Relaxed structures from a DFT study of C on N's site next to Zr on Al's site in AlN (P63mc)

They can include metastable forms and reference structures, such as a clean host or a free molecule. Learned potentials proposed many of the starting structures, and made any amorphous part.

A periodic cell (Al149CN149Zr, charge +1, net moment 1 μB), relaxed in DD-r2SCAN (23.6% exact exchange):
300
Lattice="15.468 0 0 -7.734 13.3956 0 0 0 14.8518" pbc="T T T"
N 3.081 1.748 1.883
N 6.197 1.748 1.883
N -0.002 1.785 1.891
N 9.28 1.785 1.891
N 12.373 1.786 1.89
N 4.639 4.31 1.857
N -1.55 4.466 1.891
N 1.55 4.468 1.895
N 7.728 4.468 1.895
N 10.828 4.466 1.891
N -3.095 7.149 1.886
N -0.04 7.154 1.883
N 2.958 7.222 1.857
N 6.32 7.222 1.857
N 9.318 7.154 1.883
N -4.635 9.828 1.888
N -1.555 9.828 1.888
N 4.639 9.819 1.895
N 1.518 9.853 1.883
N 7.76 9.853 1.883
N -6.185 12.501 1.886
N -3.095 12.495 1.888
N -0.005 12.501 1.886
N 3.091 12.504 1.891
N 6.187 12.504 1.891
Al 1.534 0.876 2.476
Al 4.639 0.875 2.474
Al 7.744 0.876 2.476
Al 10.829 0.895 2.476
Al 13.917 0.895 2.476
Al 3.052 3.5 2.48
Al 6.226 3.5 2.48
Al -0.011 3.567 2.477
Al 9.289 3.567 2.477
Al 12.373 3.569 2.476
Al -1.568 6.25 2.476
Al 1.463 6.253 2.48
Zr 4.639 6.252 2.456
Al 7.815 6.253 2.48
Al 10.846 6.25 2.476
Al -3.095 8.932 2.474
Al -0.017 8.94 2.474
Al 9.295 8.94 2.474
Al 3.05 9.002 2.48
Al 6.228 9.002 2.48
Al -4.64 11.609 2.474
Al -1.55 11.609 2.474
Al 1.536 11.628 2.476
Al 4.639 11.621 2.477
Al 7.742 11.628 2.476
N 1.537 0.884 4.366
N 4.639 0.886 4.367
N 7.741 0.884 4.366
N 10.828 0.894 4.366
N 13.918 0.894 4.366
N 3.073 3.533 4.364
N 6.205 3.533 4.364
N -0.003 3.571 4.367
N 9.281 3.571 4.367
N 12.373 3.57 4.366
N -1.561 6.249 4.366
N 10.839 6.249 4.366
N 1.501 6.254 4.364
N 7.777 6.254 4.364
N -3.095 8.93 4.366
N -0.007 8.934 4.367
N 9.285 8.934 4.367
N 3.068 8.967 4.364
N 6.21 8.967 4.364
N -4.642 11.61 4.366
N -1.548 11.61 4.366
N 1.541 11.622 4.366
N 4.639 11.612 4.367
N 7.737 11.622 4.366
C 4.639 6.251 4.548
Al -0.005 1.784 4.953
Al 3.08 1.754 4.96
Al 6.198 1.754 4.96
Al 9.283 1.784 4.953
Al 12.373 1.786 4.952
Al 4.639 4.332 4.987
Al -1.552 4.464 4.953
Al 1.539 4.462 4.957
Al 7.739 4.462 4.957
Al 10.83 4.464 4.953
Al -3.095 7.147 4.956
Al -0.036 7.151 4.96
Al 2.977 7.211 4.987
Al 6.301 7.211 4.987
Al 9.314 7.151 4.96
Al -4.636 9.827 4.953
Al -1.554 9.827 4.953
Al 4.639 9.831 4.957
Al 1.523 9.85 4.96
Al 7.755 9.85 4.96
Al -6.187 12.502 4.956
Al -3.095 12.496 4.953
Al -0.003 12.502 4.956
Al 3.092 12.507 4.953
Al 6.186 12.507 4.953
N -0.001 1.786 6.843
N 3.091 1.782 6.848
N 6.187 1.782 6.848
N 9.279 1.786 6.843
N 12.373 1.786 6.842
N -1.548 4.466 6.843
N 1.547 4.466 6.847
N 7.731 4.466 6.847
N 10.826 4.466 6.843
N -3.095 7.146 6.845
N -0.006 7.145 6.848
N 9.284 7.145 6.848
N -4.641 9.824 6.843
N -1.549 9.824 6.843
N 1.542 9.827 6.848
N 4.639 9.822 6.847
N 7.736 9.827 6.848
N -6.187 12.502 6.845
N -3.095 12.501 6.843
N -0.002 12.502 6.845
N 3.092 12.503 6.843
N 6.186 12.503 6.843
N 4.639 4.447 6.862
N 3.076 7.154 6.862
N 6.202 7.154 6.862
Al 1.542 0.89 7.432
Al 4.639 0.888 7.432
Al 7.736 0.89 7.432
Al 10.827 0.894 7.428
Al 13.919 0.894 7.428
Al -0.005 3.57 7.428
Al 3.082 3.563 7.445
Al 6.196 3.563 7.445
Al 9.283 3.57 7.428
Al 12.373 3.571 7.428
Al -1.553 6.25 7.432
Al 1.532 6.247 7.445
Al 7.746 6.247 7.445
Al 10.831 6.25 7.432
Al 4.639 6.251 7.418
Al -3.095 8.932 7.429
Al -0.006 8.933 7.432
Al 3.089 8.944 7.445
Al 6.189 8.944 7.445
Al 9.284 8.933 7.432
Al -4.641 11.609 7.429
Al -1.549 11.609 7.429
Al 1.545 11.615 7.432
Al 4.639 11.614 7.428
Al 7.733 11.615 7.432
N 1.544 0.893 9.32
N 4.639 0.892 9.32
N 7.734 0.893 9.32
N 10.827 0.893 9.317
N 13.919 0.893 9.317
N -0.002 3.572 9.317
N 3.092 3.572 9.331
N 6.186 3.572 9.331
N 9.28 3.572 9.317
N 12.373 3.572 9.317
N -1.549 6.25 9.32
N 1.545 6.252 9.331
N 4.639 6.251 9.317
N 7.733 6.252 9.331
N 10.827 6.25 9.32
N -3.095 8.931 9.318
N -0.002 8.931 9.32
N 3.092 8.93 9.331
N 6.186 8.93 9.331
N 9.28 8.931 9.32
N -4.642 11.61 9.318
N -1.548 11.61 9.318
N 1.546 11.611 9.32
N 4.639 11.61 9.317
N 7.732 11.611 9.32
Al -0.003 1.786 9.902
Al 3.092 1.781 9.905
Al 6.186 1.781 9.905
Al 9.281 1.786 9.902
Al 12.373 1.786 9.902
Al -1.55 4.464 9.902
Al 1.54 4.462 9.907
Al 4.639 4.468 9.912
Al 7.738 4.462 9.907
Al 10.828 4.464 9.902
Al -3.095 7.145 9.902
Al -0.006 7.147 9.905
Al 3.095 7.143 9.912
Al 6.184 7.143 9.912
Al 9.284 7.147 9.905
Al -4.64 9.825 9.903
Al -1.55 9.825 9.903
Al 1.541 9.827 9.905
Al 4.639 9.83 9.907
Al 7.737 9.827 9.905
Al -6.188 12.502 9.902
Al -3.095 12.501 9.903
Al -0.002 12.502 9.902
Al 3.093 12.505 9.902
Al 6.185 12.505 9.902
N -0.003 1.786 11.792
N 3.092 1.782 11.793
N 6.186 1.782 11.793
N 9.281 1.786 11.792
N 12.373 1.786 11.792
N -1.549 4.464 11.792
N 1.541 4.463 11.795
N 4.639 4.471 11.817
N 7.737 4.463 11.795
N 10.827 4.464 11.792
N -3.095 7.146 11.791
N -0.005 7.146 11.793
N 3.097 7.142 11.817
N 6.181 7.142 11.817
N 9.283 7.146 11.793
N -4.641 9.824 11.792
N -1.549 9.824 11.792
N 1.542 9.826 11.793
N 4.639 9.829 11.795
N 7.736 9.826 11.793
N -6.188 12.502 11.791
N -3.095 12.501 11.792
N -0.002 12.502 11.791
N 3.093 12.504 11.792
N 6.185 12.504 11.792
Al 1.542 0.89 12.373
Al 4.639 0.889 12.374
Al 7.736 0.89 12.373
Al 10.827 0.894 12.376
Al 13.919 0.894 12.376
Al -0.007 3.569 12.377
Al 3.083 3.564 12.369
Al 6.195 3.564 12.369
Al 9.285 3.569 12.377
Al 12.373 3.571 12.376
Al -1.552 6.25 12.373
Al 1.533 6.247 12.369
Al 7.745 6.247 12.369
Al 10.83 6.25 12.373
Al 4.639 6.251 12.403
Al -3.095 8.931 12.374
Al -0.005 8.933 12.374
Al 3.09 8.943 12.369
Al 6.188 8.943 12.369
Al 9.283 8.933 12.374
Al -4.641 11.61 12.374
Al -1.549 11.61 12.374
Al 1.545 11.614 12.373
Al 4.639 11.616 12.377
Al 7.733 11.614 12.373
N 1.54 0.89 14.262
N 4.639 0.89 14.265
N 7.738 0.89 14.262
N 10.828 0.894 14.267
N 13.919 0.894 14.267
N -0.004 3.571 14.27
N 3.079 3.56 14.26
N 6.199 3.56 14.26
N 9.283 3.571 14.27
N 12.373 3.571 14.267
N -1.554 6.248 14.262
N 1.528 6.246 14.26
N 7.75 6.246 14.26
N 10.832 6.248 14.262
N -3.095 8.93 14.265
N -0.004 8.932 14.265
N 3.088 8.948 14.26
N 6.19 8.948 14.26
N 9.282 8.932 14.265
N -4.642 11.61 14.265
N -1.548 11.61 14.265
N 1.545 11.616 14.262
N 4.639 11.613 14.27
N 7.733 11.616 14.262
N 4.639 6.252 14.358
Al -0.004 1.783 14.85
Al 3.086 1.768 14.844
Al 6.192 1.768 14.844
Al 9.282 1.783 14.85
Al 4.639 4.408 14.808
Al -1.552 4.465 14.85
Al 1.538 4.461 14.846
Al 7.74 4.461 14.846
Al 10.83 4.465 14.85
Al -3.095 7.146 14.847
Al -0.02 7.148 14.844
Al 9.298 7.148 14.844
Al 3.043 7.173 14.808
Al 6.235 7.173 14.808
Al -4.638 9.826 14.849
Al -1.552 9.826 14.849
Al 1.533 9.838 14.844
Al 4.639 9.832 14.846
Al 7.745 9.838 14.844
Al -6.187 12.502 14.847
Al -3.095 12.498 14.849
Al -0.002 12.502 14.847
Al 3.091 12.506 14.85
Al 6.187 12.506 14.85
Al 12.373 1.786 14.85

A periodic cell (Al149CN149Zr), relaxed in DD-r2SCAN (23.6% exact exchange):
300
Lattice="15.468 0 0 -7.734 13.3956 0 0 0 14.8518" pbc="T T T"
Al -0.003 1.784 0
Al 9.281 1.784 0
Al 12.373 1.786 0
Al -1.551 4.465 0
Al 10.829 4.465 0
Al -4.639 9.825 -0.001
Al -1.551 9.825 -0.001
Al -3.095 12.5 -0.001
Al 3.091 12.505 0
Al 6.187 12.505 0
N 4.639 4.274 1.825
N 2.926 7.24 1.825
N 6.352 7.24 1.825
N 3.078 1.746 1.884
N 6.2 1.746 1.884
N -0.002 1.785 1.892
N 9.28 1.785 1.892
N 12.373 1.786 1.891
N -1.549 4.465 1.892
N 1.553 4.47 1.892
N 7.725 4.47 1.892
N 10.827 4.465 1.892
N -3.095 7.148 1.887
N -0.043 7.152 1.884
N 9.321 7.152 1.884
N -4.635 9.827 1.889
N -1.555 9.827 1.889
N 4.639 9.815 1.892
N 1.518 9.856 1.884
N 7.76 9.856 1.884
N -6.186 12.501 1.887
N -3.095 12.495 1.889
N -0.004 12.501 1.887
N 3.092 12.504 1.892
N 6.186 12.504 1.892
Zr 4.639 6.251 2.383
Al 1.536 0.878 2.48
Al 4.639 0.879 2.475
Al 7.742 0.878 2.48
Al 10.828 0.894 2.477
Al 13.918 0.894 2.477
Al 3.064 3.506 2.488
Al 6.214 3.506 2.488
Al -0.005 3.571 2.478
Al 9.283 3.571 2.478
Al 12.373 3.57 2.477
Al -1.566 6.251 2.48
Al 1.474 6.26 2.488
Al 7.804 6.26 2.488
Al 10.844 6.251 2.48
Al -3.095 8.932 2.475
Al -0.014 8.938 2.475
Al 9.292 8.938 2.475
Al 3.049 8.988 2.488
Al 6.229 8.988 2.488
Al -4.641 11.609 2.475
Al -1.549 11.609 2.475
Al 1.537 11.625 2.48
Al 4.639 11.613 2.478
Al 7.741 11.625 2.48
N 1.539 0.884 4.369
N 4.639 0.885 4.368
N 7.739 0.884 4.369
N 10.827 0.894 4.367
N 13.919 0.894 4.367
N 3.076 3.535 4.371
N 6.202 3.535 4.37
N -0.002 3.572 4.368
N 9.28 3.572 4.368
N 12.373 3.571 4.367
N -1.559 6.251 4.369
N 1.505 6.256 4.371
C 4.639 6.251 4.418
N 7.773 6.256 4.371
N 10.837 6.251 4.369
N -3.095 8.931 4.367
N -0.009 8.935 4.368
N 9.287 8.935 4.368
N 3.068 8.963 4.371
N 6.21 8.963 4.371
N -4.642 11.61 4.367
N -1.548 11.61 4.367
N 1.541 11.619 4.369
N 4.639 11.611 4.368
N 7.737 11.619 4.369
Al -0.002 1.786 4.952
Al 3.086 1.766 4.961
Al 6.192 1.766 4.961
Al 9.28 1.786 4.952
Al 12.373 1.786 4.952
Al 4.639 4.422 4.976
Al -1.549 4.465 4.952
Al 1.549 4.467 4.954
Al 7.729 4.467 4.954
Al 10.827 4.465 4.952
Al -3.095 7.146 4.957
Al -0.022 7.15 4.961
Al 9.3 7.15 4.961
Al 3.055 7.166 4.976
Al 6.223 7.166 4.976
Al -4.638 9.826 4.953
Al -1.552 9.826 4.953
Al 1.531 9.839 4.961
Al 4.639 9.819 4.954
Al 7.747 9.839 4.961
Al -6.187 12.502 4.957
Al -3.095 12.498 4.953
Al -0.003 12.502 4.957
Al 3.092 12.504 4.952
Al 6.186 12.504 4.952
N -0.002 1.785 6.843
N 9.28 1.785 6.843
N 12.373 1.786 6.842
N -1.549 4.465 6.843
N 1.546 4.466 6.848
N 7.732 4.466 6.848
N 10.827 4.465 6.843
N -3.095 7.146 6.846
N -4.639 9.825 6.844
N -1.55 9.825 6.844
N 4.639 9.823 6.848
N -6.187 12.502 6.846
N -3.095 12.5 6.844
N -0.003 12.502 6.846
N 3.092 12.504 6.843
N 6.186 12.504 6.843
N 3.089 1.776 6.851
N 6.189 1.776 6.851
N 4.639 4.43 6.873
N -0.011 7.147 6.851
N 9.289 7.147 6.851
N 3.062 7.162 6.873
N 6.216 7.162 6.873
N 1.538 9.831 6.851
N 7.74 9.831 6.851
Al 1.542 0.89 7.43
Al 4.639 0.889 7.43
Al 7.736 0.89 7.43
Al 10.827 0.894 7.427
Al 13.919 0.894 7.427
Al -0.002 3.572 7.425
Al 3.089 3.564 7.439
Al 6.189 3.564 7.438
Al 9.28 3.572 7.425
Al 12.373 3.571 7.427
Al -1.552 6.25 7.43
Al 1.536 6.253 7.438
Al 4.639 6.251 7.37
Al 7.742 6.253 7.438
Al 10.83 6.25 7.43
Al -3.095 8.931 7.429
Al -0.005 8.933 7.43
Al 3.086 8.938 7.438
Al 6.192 8.938 7.438
Al 9.283 8.933 7.43
Al -4.641 11.609 7.429
Al -1.549 11.609 7.429
Al 1.545 11.614 7.43
Al 4.639 11.611 7.425
Al 7.733 11.614 7.43
N 1.543 0.892 9.319
N 4.639 0.89 9.32
N 7.735 0.892 9.319
N 10.827 0.894 9.317
N 13.919 0.894 9.317
N -0.005 3.57 9.316
N 3.088 3.568 9.33
N 6.19 3.568 9.33
N 9.283 3.57 9.316
N 12.373 3.571 9.317
N -1.551 6.25 9.319
N 1.54 6.25 9.33
N 7.738 6.25 9.33
N 10.829 6.25 9.32
N 4.639 6.251 9.299
N -3.095 8.931 9.319
N -0.004 8.932 9.32
N 3.091 8.936 9.33
N 6.187 8.936 9.33
N 9.282 8.932 9.319
N -4.641 11.61 9.319
N -1.548 11.61 9.319
N 1.546 11.613 9.319
N 4.639 11.614 9.316
N 7.732 11.613 9.319
Al -0.003 1.786 9.901
Al 3.091 1.781 9.901
Al 6.187 1.781 9.901
Al 9.281 1.786 9.901
Al 12.373 1.786 9.901
Al -1.549 4.464 9.901
Al 1.54 4.462 9.899
Al 4.639 4.472 9.892
Al 7.738 4.462 9.899
Al 10.827 4.464 9.901
Al -3.095 7.145 9.902
Al -0.006 7.146 9.901
Al 3.098 7.141 9.892
Al 6.18 7.141 9.892
Al 9.284 7.146 9.901
Al -4.64 9.824 9.903
Al -1.55 9.825 9.903
Al 1.542 9.827 9.9
Al 4.639 9.83 9.899
Al 7.737 9.827 9.901
Al -6.188 12.503 9.902
Al -3.095 12.501 9.903
Al -0.002 12.503 9.902
Al 3.093 12.505 9.901
Al 6.185 12.505 9.901
N -0.003 1.786 11.792
N 3.092 1.779 11.789
N 6.186 1.779 11.789
N 9.281 1.786 11.792
N 12.373 1.786 11.793
N -1.549 4.464 11.792
N 1.538 4.461 11.787
N 4.639 4.469 11.801
N 7.74 4.461 11.787
N 10.828 4.464 11.792
N -3.095 7.146 11.791
N -0.008 7.148 11.789
N 3.095 7.143 11.801
N 6.183 7.143 11.801
N 9.286 7.148 11.789
N -4.64 9.825 11.792
N -1.55 9.825 11.793
N 1.54 9.828 11.789
N 4.639 9.832 11.787
N 7.739 9.828 11.789
N -6.187 12.502 11.791
N -3.095 12.501 11.792
N -0.002 12.502 11.791
N 3.093 12.505 11.792
N 6.185 12.505 11.792
Al 1.543 0.891 12.373
Al 4.639 0.89 12.374
Al 7.735 0.891 12.373
Al 10.827 0.894 12.377
Al 13.919 0.894 12.377
Al -0.005 3.57 12.377
Al 3.083 3.565 12.358
Al 6.195 3.565 12.358
Al 9.283 3.57 12.377
Al 12.373 3.572 12.377
Al 1.535 6.247 12.358
Al 7.744 6.247 12.358
Al -1.551 6.251 12.373
Al 4.639 6.252 12.389
Al 10.829 6.251 12.373
Al -3.095 8.931 12.375
Al -0.004 8.932 12.374
Al 3.091 8.942 12.358
Al 6.188 8.942 12.358
Al 9.282 8.932 12.374
Al -4.642 11.61 12.375
Al -1.548 11.61 12.376
Al 1.545 11.613 12.373
Al 4.639 11.614 12.377
Al 7.733 11.613 12.373
N 3.075 3.557 14.245
N 6.203 3.557 14.245
N 1.524 6.244 14.245
N 7.754 6.244 14.245
N 3.088 8.953 14.245
N 6.19 8.953 14.245
N 1.54 0.889 14.262
N 4.639 0.891 14.265
N 7.738 0.889 14.262
N 10.827 0.894 14.268
N 13.919 0.894 14.268
N -0.005 3.57 14.269
N 9.283 3.57 14.269
N 12.373 3.571 14.268
N -1.554 6.249 14.262
N 10.832 6.248 14.262
N 4.639 6.252 14.331
N -3.095 8.93 14.266
N -0.003 8.932 14.265
N 9.281 8.932 14.265
N -4.642 11.61 14.266
N -1.548 11.61 14.266
N 1.545 11.617 14.262
N 4.639 11.614 14.269
N 7.733 11.617 14.262
Al 3.086 1.773 14.846
Al 6.192 1.773 14.846
Al 4.639 4.403 14.796
Al 1.542 4.463 14.845
Al 7.736 4.463 14.845
Al -3.095 7.145 14.849
Al -0.016 7.146 14.846
Al 9.294 7.146 14.846
Al 3.039 7.176 14.796
Al 6.24 7.176 14.796
Al 1.537 9.836 14.846
Al 4.639 9.828 14.845
Al 7.741 9.836 14.846
Al -6.188 12.503 14.849
Al -0.002 12.503 14.849

A periodic cell (Al149CN149Zr, charge -1, net moment 1 μB), relaxed in DD-r2SCAN (23.6% exact exchange):
300
Lattice="15.468 0 0 -7.734 13.3956 0 0 0 14.8518" pbc="T T T"
Al 0.003 1.789 0.002
Al 6.193 1.78 0
Al 9.281 1.785 0.001
Al 12.376 1.788 0.001
Al -1.543 4.467 0.002
Al 1.565 4.476 0.009
Al 10.829 4.466 0
Al -3.095 7.144 -0.001
Al -4.641 9.823 0
Al -1.549 9.825 0.002
Al 1.544 9.832 0
Al -6.189 12.503 -0.001
Al -3.094 12.501 0.002
Al 0.001 12.503 -0.001
Al 3.093 12.504 0.001
Al 6.188 12.504 0
N 4.681 4.17 1.829
N 2.858 7.327 1.829
N 6.383 7.258 1.796
N 3.073 1.731 1.884
N 6.218 1.723 1.887
N 0 1.787 1.894
N 9.287 1.784 1.894
N 12.377 1.788 1.892
N -1.546 4.465 1.894
N 1.559 4.473 1.905
N 7.736 4.464 1.891
N 10.833 4.464 1.892
N -3.098 7.147 1.888
N 9.325 7.148 1.883
N -0.059 7.155 1.884
N -4.638 9.825 1.889
N -1.558 9.828 1.89
N 4.64 9.827 1.891
N 1.507 9.882 1.887
N 7.758 9.86 1.883
N -6.188 12.498 1.888
N -3.096 12.491 1.89
N -0.003 12.501 1.888
N 3.095 12.509 1.894
N 6.188 12.509 1.892
Zr 4.581 6.217 2.236
Al 1.536 0.875 2.482
Al 4.643 0.88 2.473
Al 7.75 0.872 2.483
Al 10.833 0.897 2.479
Al 13.921 0.897 2.478
Al 3.083 3.501 2.487
Al 6.235 3.488 2.503
Al 0.004 3.575 2.483
Al 9.286 3.573 2.478
Al 12.377 3.571 2.478
Al -1.568 6.252 2.482
Al 1.479 6.279 2.487
Al 7.783 6.266 2.483
Al 10.84 6.25 2.48
Al -3.097 8.93 2.475
Al -0.01 8.94 2.473
Al 9.284 8.933 2.471
Al 3.044 9.015 2.503
Al 6.224 8.967 2.483
Al -4.642 11.607 2.475
Al -1.548 11.609 2.475
Al 1.536 11.634 2.483
Al 4.643 11.614 2.478
Al 7.739 11.622 2.48
N 1.537 0.878 4.372
N 4.641 0.879 4.369
N 7.743 0.881 4.374
N 10.83 0.895 4.369
N 13.92 0.894 4.369
N 3.07 3.519 4.37
N 6.211 3.523 4.384
N -0.004 3.571 4.372
N 9.284 3.57 4.369
N 12.374 3.571 4.369
C 4.614 6.236 4.382
N -1.565 6.251 4.372
N 1.488 6.259 4.37
N 7.771 6.253 4.367
N 10.835 6.25 4.371
N -3.097 8.93 4.368
N -0.012 8.938 4.369
N 9.285 8.934 4.366
N 3.063 8.977 4.384
N 6.207 8.962 4.367
N -4.642 11.607 4.368
N -1.548 11.609 4.369
N 1.54 11.625 4.374
N 4.64 11.614 4.369
N 7.736 11.617 4.371
Al 1.557 4.472 4.945
Al 6.185 7.143 4.936
Al 0 1.786 4.952
Al 3.087 1.763 4.96
Al 6.193 1.763 4.964
Al 9.281 1.786 4.953
Al 12.375 1.787 4.953
Al 4.631 4.439 4.95
Al -1.547 4.466 4.952
Al 7.726 4.469 4.952
Al 10.827 4.465 4.952
Al -3.099 7.146 4.957
Al 9.289 7.147 4.956
Al -0.024 7.151 4.96
Al 3.066 7.15 4.95
Al -4.641 9.823 4.951
Al -1.554 9.826 4.952
Al 1.53 9.84 4.964
Al 4.639 9.815 4.952
Al 7.74 9.83 4.956
Al -6.189 12.498 4.957
Al -3.096 12.496 4.952
Al -0.003 12.501 4.96
Al 3.094 12.503 4.953
Al 6.186 12.503 4.952
N -0.002 1.784 6.844
N 9.282 1.784 6.845
N 12.374 1.787 6.844
N -1.549 4.465 6.844
N 1.546 4.465 6.845
N 7.735 4.464 6.848
N 10.829 4.464 6.843
N -3.097 7.146 6.847
N 9.289 7.146 6.847
N -4.64 9.824 6.843
N -1.553 9.825 6.844
N 4.639 9.826 6.848
N 7.74 9.831 6.847
N -6.188 12.5 6.847
N -3.096 12.497 6.844
N -0.003 12.501 6.85
N 3.092 12.505 6.845
N 6.187 12.505 6.843
N 3.089 1.77 6.851
N 6.19 1.769 6.854
N 4.64 4.422 6.866
N -0.016 7.149 6.851
N 3.056 7.166 6.866
N 6.214 7.16 6.858
N 1.533 9.835 6.854
Al 4.635 6.249 7.339
Al 1.543 0.889 7.429
Al 4.639 0.887 7.43
Al 7.736 0.89 7.431
Al 10.828 0.894 7.427
Al 13.921 0.894 7.427
Al 0.001 3.573 7.421
Al 3.092 3.564 7.428
Al 6.187 3.563 7.428
Al 9.28 3.573 7.423
Al 12.374 3.572 7.427
Al -1.553 6.251 7.429
Al 1.538 6.255 7.428
Al 7.735 6.254 7.425
Al 10.828 6.25 7.427
Al -3.096 8.931 7.428
Al -0.006 8.933 7.43
Al 3.085 8.936 7.428
Al 6.19 8.93 7.425
Al 9.281 8.931 7.425
Al -4.642 11.608 7.428
Al -1.549 11.608 7.43
Al 1.545 11.614 7.431
Al 4.64 11.609 7.423
Al 7.733 11.611 7.427
N 1.542 0.891 9.319
N 4.64 0.888 9.319
N 7.737 0.891 9.321
N 10.829 0.894 9.318
N 13.92 0.894 9.318
N -0.005 3.57 9.313
N 3.088 3.567 9.323
N 6.191 3.567 9.323
N 9.285 3.569 9.314
N 12.374 3.571 9.318
N -1.551 6.249 9.319
N 7.739 6.249 9.32
N 10.829 6.249 9.317
N 1.539 6.25 9.323
N 4.639 6.251 9.282
N -3.095 8.931 9.319
N -0.005 8.933 9.319
N 3.09 8.937 9.323
N 6.188 8.937 9.32
N 9.283 8.932 9.315
N -4.641 11.609 9.319
N -1.548 11.609 9.32
N 1.546 11.614 9.321
N 4.64 11.616 9.314
N 7.733 11.613 9.317
Al -0.001 1.788 9.901
Al 3.092 1.783 9.898
Al 6.187 1.783 9.898
Al 9.282 1.786 9.901
Al 12.374 1.787 9.903
Al -1.547 4.464 9.901
Al 1.543 4.463 9.894
Al 4.64 4.475 9.882
Al 7.737 4.462 9.892
Al 10.828 4.464 9.901
Al -3.095 7.144 9.901
Al -0.004 7.146 9.898
Al 3.101 7.14 9.882
Al 6.178 7.139 9.879
Al 9.282 7.145 9.895
Al -4.641 9.823 9.902
Al -1.549 9.824 9.904
Al 1.544 9.825 9.898
Al 4.639 9.828 9.892
Al 7.735 9.825 9.895
Al -6.188 12.502 9.901
Al -3.095 12.501 9.904
Al -0.001 12.503 9.903
Al 3.094 12.504 9.901
Al 6.186 12.504 9.901
N -0.001 1.788 11.793
N 3.093 1.779 11.784
N 6.187 1.78 11.785
N 9.283 1.786 11.791
N 12.375 1.787 11.793
N -1.546 4.464 11.793
N 1.541 4.462 11.779
N 4.64 4.472 11.79
N 7.741 4.46 11.778
N 10.829 4.464 11.791
N -3.094 7.146 11.79
N -0.007 7.149 11.784
N 3.099 7.141 11.79
N 6.187 7.145 11.785
N 9.288 7.148 11.782
N -4.64 9.824 11.792
N -1.549 9.825 11.793
N 1.541 9.827 11.785
N 4.639 9.833 11.778
N 7.74 9.829 11.782
N -6.187 12.502 11.79
N -3.094 12.501 11.793
N -0.002 12.502 11.791
N 3.094 12.505 11.791
N 6.187 12.505 11.791
Al 1.546 0.893 12.374
Al 4.641 0.893 12.375
Al 7.735 0.893 12.374
Al 10.828 0.894 12.378
Al 13.922 0.895 12.378
Al 0.003 3.574 12.383
Al 3.087 3.568 12.356
Al 6.192 3.569 12.359
Al 9.281 3.572 12.377
Al 12.376 3.573 12.378
Al 1.54 6.248 12.356
Al 7.743 6.247 12.351
Al -1.548 6.252 12.374
Al 4.645 6.255 12.395
Al 10.829 6.251 12.373
Al -3.094 8.93 12.377
Al -0.001 8.932 12.375
Al 3.093 8.937 12.359
Al 6.187 8.941 12.351
Al 9.28 8.931 12.372
Al -4.641 11.61 12.377
Al -1.547 11.61 12.377
Al 1.547 11.611 12.374
Al 4.64 11.611 12.377
Al 7.734 11.612 12.373
N 3.072 3.549 14.235
N 6.198 3.559 14.238
N 1.516 6.245 14.235
N 7.764 6.24 14.231
N 3.088 8.947 14.238
N 6.192 8.963 14.231
N 1.541 0.888 14.261
N 4.642 0.89 14.265
N 7.74 0.89 14.261
N 10.83 0.895 14.268
N 13.922 0.896 14.268
N 0.006 3.576 14.275
N 9.284 3.57 14.268
N 12.377 3.572 14.268
N -1.555 6.25 14.261
N 10.834 6.248 14.26
N 4.662 6.264 14.321
N -3.095 8.931 14.266
N -0.003 8.934 14.265
N 9.281 8.931 14.263
N -4.641 11.609 14.266
N -1.547 11.61 14.267
N 1.547 11.617 14.261
N 4.639 11.614 14.268
N 7.734 11.618 14.26
Al 3.088 1.774 14.85
Al 4.62 4.407 14.827
Al 7.729 4.464 14.845
Al -0.013 7.146 14.85
Al 9.291 7.142 14.848
Al 3.032 7.157 14.827
Al 6.254 7.183 14.798
Al 4.636 9.82 14.845
Al 7.737 9.834 14.848
